At the rev-vdW-DF2 level, the reaction Cu(P(CH3)3)(acac)* → Cu(acac)* + P(CH3)3* on Al-terminated θ-CuAl2(001) precovered with 16.4 H per nm² (1.83 nm² cell, acac: acetylacetonate) (remark: the saddle has no imaginary mode on a rigid slab; the surface itself rearranges; the layer rearranges into a higher form than its reference, and a lower one may exist; may include a further rebuilding of the surface) shows a copper-phosphorus distance in the activated complex (bond being broken) of 3.11 Å, a net QTAIM charge on the adsorbate in the transition state of -2.81 e and a zero-point energy correction to the forward activation energy of 0.00 eV.